Calculated properties

KRb2S4W [#121]
functional: PET-MAD-S 1.6 (machine-learned potential)
remark: doubtful: the cell and its end members may not have kept one structure
alloy formation enthalpy from the I-43m parent compounds K3WS4 and Rb3WS4: 1.249 meV atom⁻¹